InGaZnO$_4$ (IGZO) (space group P2/m), W$_\text{Ga}$, Ga and Zn ordered in rows, charge +3, atom: Zn with 4 O at 1.91 to 2.10 Å, 3.4 Å from the defect by r²SCAN → Bader charge of Zn (ground state) 1.32 e, change in the Bader charge of Zn (from the perfect crystal) -0.01 e
pristine (10$\bar{1}$0)-oriented slab of wurtzite-phase ZnO, surface Zn atom (bonded to 3 O; 1.0 Å below the adsorbate-free surface's top heavy atom) beside the adsorbed product of the step Hf(NEtMe)4 → Hf(NEtMe)3* + NEtMe*, coverage 0.75 × 10¹⁴ cm⁻² by r2SCAN on r2SCAN+rVV10 geometries (remark: the product may have lower forms) → Bader charge of Zn (ground state) 1.22 e, Bader charge of Zn (with the core hole, counting its charge) 1.78 e